Calculated properties

Q: What does DFT (r2SCAN) give for Ir1 O4 Y1 (P21/c)?
A: The elongation of the Wulff shape is 1.08, the equilibrium crystal shape (ECS) flatness is 1.1, the largest {hkl} Wulff area fraction is 22 %, the average surface energy of the equilibrium crystal shape is 1.27 J/m², the ΔE_f (5 nm particle) is -1.982 eV/atom and the equilibrium morphology sphericity is 0.931.

Task: estimate the DFT (r2SCAN) result for Nb3 Ta1 (Fm-3m).
Answer: crystallographic density D_x 10.58 g/cm^3, decomposition energy ΔE_d (compound minus competing phases) 7 meV per atom, cohesive energy per atom 6.81 eV/atom and total DOS at the Fermi energy 1.38 per eV per atom